{"formula": "the gas-phase dissociation Cu(allyl)2 → Cu(allyl) + allyl", "xc": "CCSD(T)//ωB97X-D3(BJ)", "remark": "not checked against measurements", "bond cleavage energy at 0 K [eV]": 1.68}